Computed values

strontium hydride bromide (P4/nmm); GGA-PBE; E_f -1.40 eV/atom